First-principles data

TiCuGe (Pnma) by r2SCAN meta-GGA -> bare intraband plasma frequency ħω_p 2.53 eV, smallest principal Drude plasma energy ħω_p 2.19 eV, lowest plasmon energy ħω_pl 18.06 eV, solar absorptance of an opaque sample 48 %, fraction of daylight transmitted by a 10-nm-thick film 26 %, bandwidth of hyperbolic dispersion 0.00 eV
Hf$_2$MoC$_3$ (P$\bar{3}$m1) by r2SCAN meta-GGA -> bare intraband plasma frequency ħω_p 3.10 eV, smallest principal Drude plasma energy ħω_p 3.01 eV, lowest plasmon energy ħω_pl 22.72 eV, solar absorptance of an opaque sample 47 %, fraction of daylight transmitted by a 10-nm-thick film 30 %, bandwidth of hyperbolic dispersion 0.00 eV
Sn$_4$AsTe$_7$ (P$\bar{3}$m1) by r2SCAN+rVV10 -> bare intraband plasma frequency ħω_p 2.69 eV, smallest principal Drude plasma energy ħω_p 2.02 eV, lowest plasmon energy ħω_pl 15.82 eV, solar absorptance of an opaque sample 43 %, fraction of daylight transmitted by a 10-nm-thick film 16 %, bandwidth of hyperbolic dispersion 0.00 eV
TmOsB$_4$ (Pbam) by r2SCAN meta-GGA -> bare intraband plasma frequency ħω_p 3.00 eV, smallest principal Drude plasma energy ħω_p 2.71 eV, lowest plasmon energy ħω_pl 22.11 eV, solar absorptance of an opaque sample 55 %, fraction of daylight transmitted by a 10-nm-thick film 35 %, bandwidth of hyperbolic dispersion 0.00 eV